Calculated properties

CCSD(T)//PBE0-D3(BJ) gives the gas-phase reaction Al(CH3CH(CH2)CH3)2(MeCp) → Al(CH3CH(CH2)CH3)2 + MeCp (remark: not checked against measurements) a reaction enthalpy at 298 K of 333.4 kJ/mol.
transition-state theory on optB88-vdW//r2SCAN+rVV10 (no better than guessing on published processes) gives the initial uptake of MoOF4 after the inhibitor acetic acid (100 Pa; a full layer wherever it stays) on clean W(110) vs. a-Si₃N₄, σ(NH₂) = 4.3 nm⁻², σ(NH) = 4.3 nm⁻² (at 10 Pa precursor) (remark: r2SCAN+rVV10 missed its lab check on sticking probabilities; first steps on ideal surfaces, not a film's selectivity; one patch of a glass that a learned potential made; the limits are for a further step that takes 1 s or no time; the slab has a lower form; this approach missed its lab check on selectivity; uptake on Si3N4 is rough; uptake on W(110) is rough) a lower bound on the uptake rate on W(110) relative to that on Si₃N₄ at 250 °C, as log10 of -10.8 and an upper limit of the log10 uptake-rate ratio W(110)/Si₃N₄ at 250 °C of 4.3.
vdW-DF2 predicts that MoF₆ on O-terminated TiN(111), with 1 ML O in the next-layer N sites and 1/3 of the O atoms capped by H (undissociated, 1.08 molecules/nm²) (remark: an idealized termination; a bond of the surface opens) has a shortest bond from adsorbate Mo to surface Ti of 2.61 Å.
DFT (r2SCAN) predicts that an O atom (bonded to 2 In and 1 Zn; 1.82 Å from the defect) at interstitial H (charge -1; as a hydroxyl; nearest metals Ga at 2.5 Å, In at 2.6 Å, Zn at 2.8 Å, Zn at 2.9 Å and In at 3.1 Å) in InGaZnO₄ (amorphous) (remark: not checked against measurements; a learned potential made the glass; it may ionize in a larger cell; metals trap two of the electrons, and in HSE06 such forms are almost never as stable as charge +1; without the cell's charged background, about 0.2 eV higher per unit of positive charge; with the core hole its sign may differ) has an O 1s XPS binding energy shift (initial-state approximation) referenced to the mean of all O sites in the defect-free film of -0.20 eV and an initial-state O 1s core-level shift (CLS) from the same atom's binding energy in the pristine structure of 0.34 eV.
rev-vdW-DF2 gives CF₂O(a) → CFO(a) + F(a) on the Ir(111) facet (remark: not checked against measurements) a ΔEr (each adsorbed species calculated separately) of -0.56 eV.
rev-vdW-DF2 gives the band of the bend of GeH bonded to three Si (2 modes per cell) at the reacting site after the step H* + H* → H2(g) (with one atom from each of two neighbouring top atoms that aren't dimerised (SiH-H and GeH-H); each site atom also has an outer H) on (2×1) phase of H-covered Si(001) (2.4 nm² surface cell) (remark: not checked against measurements; the product may have lower forms) an infrared intensity per cell for polarization perpendicular to the surface of 0.4 km/mol.
PBE0-D3(BJ) on r2SCAN+rVV10 geometries gives the reaction Si-N + H2O → Si-OH + H-N of one molecule with one Si-N bond in silicon-rich hydrogenated amorphous silicon nitride (SiN:H) with 13% H (modelled as Si52N56H16) (at one 1.71 Å bond picked as typical, with the attacked Si bonded to 4 N, and the leaving N to 3 Si at angles of 105° and 117° to the bond) (remark: barely checked against measurements; the glass is a bond-switching model; probably about 0.2 eV too low, to judge by coupled cluster on molecules; the attacked bond doesn't fully break) a saddle-point energy (isolated molecule + pristine glass taken as zero) of 1.41 eV and a reaction barrier measured from the molecule's most stable state beside the bond of 1.89 eV.
r2SCAN+rVV10//PBE0-D3(BJ) predicts that the gas-phase reaction CH2NH → HCN + H2 (remark: not checked against measurements) has a reaction enthalpy at 298 K of 59.1 kJ/mol.